Computed values

Task: estimate the PBEsol ΔSCF on r²SCAN+rVV10 geometries result for a surface Si atom (bonded to H and 2 Si, and to F of the adsorbate; 1.5 Å below the adsorbate-free surface's top heavy atom) beside reacted SF6 (split into F4S (with no bond to the surface) and 2 × F (on Si)) on OH- and H-passivated Si(100)-2×1 (one of each per dimer, OH lining one side of the row and H the other) (adsorption density 0.85 nm⁻²) (remark: its lab check passed, but had no case like this; other products may be lower).
Answer: Si 2p3/2 XPS binding energy referred to the vacuum level of the surface before adsorption and calibrated to a single measured peak 104.93 eV and binding energy offset of the silicon 2p3/2 photoemission peak from the substrate's own peak 1.22 eV

Q: What does r²SCAN ΔSCF on r²SCAN+rVV10 geometries give for a Si atom (bonded to 2 Cl, and to O of the surface) of intact adsorbed SiCl2 on amorphous SiO₂ bearing 4.1 OH groups per square nanometer (adsorption density 0.69 nm⁻²) (remark: its lab check passed, but had no case like this; one small patch, and a learned potential made the glass; the surface is metastable, as it has a lower form; at best metastable, as a reacted form is lower)?
A: The Si 2p3/2 XPS binding energy referred to the vacuum level of the surface before adsorption and calibrated to a single measured peak is 107.84 eV, the binding energy offset of the silicon 2p3/2 photoemission peak from the substrate's own peak is -1.02 eV, the initial-state component of the Si 2p3/2 binding energy shift with respect to the substrate line is -0.89 eV and the final-state (screening) contribution to the Si 2p3/2 binding energy shift from the substrate line is -0.13 eV.